Computed values

r2SCAN meta-GGA gives PtPdV₆Si₄ [Pm, #6] (-3% uniaxial strain along [010]) a mean atomic volume of 13.4 A^3/atom.